LaGdS2 (R-3m) by r2SCAN meta-GGA => absorption cross section per unit volume of a small sphere in water from 400 to 700 nm 53 μm²/μm³, absorption cross section per unit volume of a small sphere in water from 700 to 1350 nm 7.0 μm²/μm³
Ba3Pt2Zn2As4 (P-3m1) by r2SCAN+rVV10 => absorption cross section per unit volume of a small sphere in water from 400 to 700 nm 15 μm²/μm³, absorption cross section per unit volume of a small sphere in water from 700 to 1350 nm 5.7 μm²/μm³
tetragonal ZrCaAs (P4/nmm, #129) by r2SCAN meta-GGA => absorption cross section per unit volume of a small sphere in water from 400 to 700 nm 13 μm²/μm³, absorption cross section per unit volume of a small sphere in water from 700 to 1350 nm 5.3 μm²/μm³
tetragonal Pd5YSi (P4/mmm, #123) by r2SCAN meta-GGA => absorption cross section per unit volume of a small sphere in water from 400 to 700 nm 13 μm²/μm³, absorption cross section per unit volume of a small sphere in water from 700 to 1350 nm 3.4 μm²/μm³
La2AuZn4Ge3 (P-4m2) by r2SCAN meta-GGA => absorption cross section per unit volume of a small sphere in water from 400 to 700 nm 12 μm²/μm³, absorption cross section per unit volume of a small sphere in water from 700 to 1350 nm 4.7 μm²/μm³
monoclinic Ag5PTe6 (C2/m, #12) by r2SCAN+rVV10 => absorption cross section per unit volume of a small sphere in water from 400 to 700 nm 18 μm²/μm³, absorption cross section per unit volume of a small sphere in water from 700 to 1350 nm 6.5 μm²/μm³
LaGaBi2 (P6/mmm) by r2SCAN+rVV10 => absorption cross section per unit volume of a small sphere in water from 400 to 700 nm 15 μm²/μm³, absorption cross section per unit volume of a small sphere in water from 700 to 1350 nm 5.1 μm²/μm³
Sc2Ni2Ag (P4/mbm) by r2SCAN meta-GGA => absorption cross section per unit volume of a small sphere in water from 400 to 700 nm 18 μm²/μm³, absorption cross section per unit volume of a small sphere in water from 700 to 1350 nm 5.4 μm²/μm³
La3Ag2Sn4 (C2/m) by r2SCAN meta-GGA => absorption cross section per unit volume of a small sphere in water from 400 to 700 nm 13 μm²/μm³, absorption cross section per unit volume of a small sphere in water from 700 to 1350 nm 5.4 μm²/μm³
La2NiIrB2N2 (P-4m2) by r2SCAN meta-GGA => absorption cross section per unit volume of a small sphere in water from 400 to 700 nm 18 μm²/μm³, absorption cross section per unit volume of a small sphere in water from 700 to 1350 nm 11 μm²/μm³
monoclinic Ir7Rh3 (C2/m, #12) by r2SCAN meta-GGA => absorption cross section per unit volume of a small sphere in water from 400 to 700 nm 6.5 μm²/μm³, absorption cross section per unit volume of a small sphere in water from 700 to 1350 nm 1.8 μm²/μm³
Mg2Pd3Pt4 (C2/m) by r2SCAN meta-GGA => absorption cross section per unit volume of a small sphere in water from 400 to 700 nm 14 μm²/μm³, absorption cross section per unit volume of a small sphere in water from 700 to 1350 nm 3.6 μm²/μm³
tetragonal Ir3NiSr2Sb4 (P-4m2, #115) by r2SCAN meta-GGA => absorption cross section per unit volume of a small sphere in water from 400 to 700 nm 27 μm²/μm³, absorption cross section per unit volume of a small sphere in water from 700 to 1350 nm 7.0 μm²/μm³
orthorhombic PtPd5Y6 (Cmmm, #65) by r2SCAN meta-GGA => absorption cross section per unit volume of a small sphere in water from 400 to 700 nm 33 μm²/μm³, absorption cross section per unit volume of a small sphere in water from 700 to 1350 nm 8.2 μm²/μm³
TaNi7P2 (I4/mmm) by r2SCAN meta-GGA => absorption cross section per unit volume of a small sphere in water from 400 to 700 nm 13 μm²/μm³, absorption cross section per unit volume of a small sphere in water from 700 to 1350 nm 3.9 μm²/μm³
tetragonal PtRuTa2 (P4/mmm, #123) by r2SCAN meta-GGA => absorption cross section per unit volume of a small sphere in water from 400 to 700 nm 10 μm²/μm³, absorption cross section per unit volume of a small sphere in water from 700 to 1350 nm 6.6 μm²/μm³
rhombohedral Ag9YCa2 (R-3m, #166) by r2SCAN meta-GGA => absorption cross section per unit volume of a small sphere in water from 400 to 700 nm 48 μm²/μm³, absorption cross section per unit volume of a small sphere in water from 700 to 1350 nm 2.8 μm²/μm³
Lu2Pd2Pb (P4/mbm) by r2SCAN meta-GGA => absorption cross section per unit volume of a small sphere in water from 400 to 700 nm 17 μm²/μm³, absorption cross section per unit volume of a small sphere in water from 700 to 1350 nm 5.1 μm²/μm³
rhombohedral Y8As3Se5 (R-3m, #166) by r2SCAN meta-GGA => absorption cross section per unit volume of a small sphere in water from 400 to 700 nm 13 μm²/μm³, absorption cross section per unit volume of a small sphere in water from 700 to 1350 nm 30 μm²/μm³
rhombohedral Zn4Au3Ag (R-3m, #166) by r2SCAN meta-GGA => absorption cross section per unit volume of a small sphere in water from 400 to 700 nm 18 μm²/μm³, absorption cross section per unit volume of a small sphere in water from 700 to 1350 nm 1.1 μm²/μm³
monoclinic AgPd4P (C2/c, #15) by r2SCAN meta-GGA => absorption cross section per unit volume of a small sphere in water from 400 to 700 nm 20 μm²/μm³, absorption cross section per unit volume of a small sphere in water from 700 to 1350 nm 6.5 μm²/μm³
Rh6IrCu (C2/m) by r2SCAN meta-GGA => absorption cross section per unit volume of a small sphere in water from 400 to 700 nm 6.8 μm²/μm³, absorption cross section per unit volume of a small sphere in water from 700 to 1350 nm 1.3 μm²/μm³
Ta4GeC2 (Cmcm) by r2SCAN meta-GGA => absorption cross section per unit volume of a small sphere in water from 400 to 700 nm 13 μm²/μm³, absorption cross section per unit volume of a small sphere in water from 700 to 1350 nm 4.3 μm²/μm³
monoclinic In2Zn4Ca3 (C2/m, #12) by r2SCAN meta-GGA => absorption cross section per unit volume of a small sphere in water from 400 to 700 nm 28 μm²/μm³, absorption cross section per unit volume of a small sphere in water from 700 to 1350 nm 4.2 μm²/μm³